Calculated properties

| Crystal | Method | Remark | Result |
|---|---|---|---|
| CHCH2CH2C(a) → CCH2CH2C(a) + H(a) on the Ru(0001) facet | harmonic transition-state theory on r²SCAN+rVV10//rev-vdW-DF2 | the same calculation in rev-vdW-DF2 missed its lab check on barriers | log10 of the forward rate constant in s⁻¹ (200 °C) 12.6; log10 of the forward rate constant in s⁻¹ (300 °C) 12.7; log10 of the forward rate constant in s⁻¹ (400 °C) 12.8; log10 of the backward rate constant in s⁻¹ (300 °C, per site at unit coverages) 7.9 |
| reaction HF* + O* → OH* + F* on Mo(110) | harmonic transition-state theory on optB88-vdW//rev-vdW-DF2 | the same calculation in rev-vdW-DF2 missed its lab check on barriers | log10 of the forward rate constant in s⁻¹ (200 °C, per site at unit coverages) 12.5; log10 of the forward rate constant in s⁻¹ (300 °C, per site at unit coverages) 12.3; log10 of the forward rate constant in s⁻¹ (400 °C, per site at unit coverages) 12.2; log10 of the backward rate constant in s⁻¹ (300 °C, per site at unit coverages) 8.6 |
| splitting of surface-bound CHNH2 into surface-bound CHNH and one hydrogen adatom on the nickel/silicon-terminated (010) face of NiSi (b the shortest axis, c the longest) | harmonic transition-state theory on r²SCAN+rVV10//rev-vdW-DF2 | the same calculation in rev-vdW-DF2 missed its lab check on barriers | log10 of the forward rate constant in s⁻¹ (200 °C) 5.5; log10 of the forward rate constant in s⁻¹ (300 °C) 6.8; log10 of the forward rate constant in s⁻¹ (400 °C) 7.8; log10 of the backward rate constant in s⁻¹ (300 °C, per site at unit coverages) 2.9 |
| CF2(a) → CF(a) + F(a) on the Rh(111) facet | harmonic transition-state theory on rev-vdW-DF2 | this method missed its lab check on barriers | log10 of the forward rate constant in s⁻¹ (200 °C) 9.0; log10 of the forward rate constant in s⁻¹ (300 °C) 9.7; log10 of the forward rate constant in s⁻¹ (400 °C) 10.2; log10 of the backward rate constant in s⁻¹ (300 °C, per site at unit coverages) 3.3 |